{"compound": "Mg4TeSe3", "space_group": "P-43m", "method": "GGA-PBEsol", "formation energy [eV/atom]": -1.10}
{"compound": "CsKSeS", "space_group": "P3m1", "method": "MACE-MPA-0 (machine-learned potential)", "formation energy [eV/atom]": -0.94}
{"compound": "TaSi4C4Sn", "space_group": "P3m1", "method": "r2SCAN meta-GGA", "formation energy [eV/atom]": 0.13}
{"compound": "PtAg2Cu", "space_group": "Cmmm", "method": "PET-OMat-S (machine-learned potential)", "formation energy [eV/atom]": 0.02}
{"compound": "SrAuP", "space_group": "P-6m2", "method": "BEEF-vdW", "formation energy [eV/atom]": -0.90}
{"compound": "Ba2TiGeO6", "space_group": "Fm-3m", "method": "DFT-LDA", "formation energy [eV/atom]": -3.10}
{"compound": "Ag4Zn2Ga", "space_group": "Cmmm", "method": "OFR2", "remark": "doubtful: it includes the strain energy of another functional's geometry", "formation energy [eV/atom]": 0.03}
{"compound": "HfTa2S4Se2", "space_group": "P-3m1", "method": "rVV10", "formation energy [eV/atom]": -1.16}
{"compound": "Ca2OS", "space_group": "R-3m", "method": "HSE06 hybrid DFT", "remark": "doubtful: two programs disagree under PBEsol", "formation energy [eV/atom]": -2.52}
{"compound": "Fe9SnSi2", "space_group": "Immm", "method": "DFT-LDA", "remark": "doubtful: it includes the strain energy of another functional's geometry", "formation energy [eV/atom]": -0.24}
{"compound": "Cu2SO", "space_group": "Fmmm", "method": "HSE06 hybrid DFT", "remark": "doubtful: it relaxed to a cell whose proportions differ from the given one's by over 8%", "formation energy [eV/atom]": -0.18}
{"compound": "B2Al2NAs3", "space_group": "C2", "method": "SCAN", "remark": "doubtful: it includes the strain energy of another functional's geometry", "formation energy [eV/atom]": -0.29}
{"compound": "Ge2SSe", "space_group": "I41/amd", "method": "PET-MAD-S 1.6 (machine-learned potential)", "formation energy [eV/atom]": -0.15}
{"compound": "Na3AuSe2", "space_group": "R-3c", "method": "BLYP", "remark": "doubtful: it includes the strain energy of another functional's geometry", "formation energy [eV/atom]": -1.02}
{"compound": "BaPtAs2", "space_group": "Cmcm", "method": "r2SCAN meta-GGA", "formation energy [eV/atom]": -0.97}
{"compound": "InGaAl2Sb4", "space_group": "Amm2", "method": "WC", "remark": "doubtful: it includes the strain energy of another functional's geometry", "formation energy [eV/atom]": -0.11}